DFT results

SnSe2 (R-3m) by rVV10 (remark: doubtful) → extinction coefficient at 589 nm 1.031